{"compound": "monoclinic AgHfNbC", "space_group": "No. 10", "method": "PBEsol", "V/N [Å3/atom]": 15.5}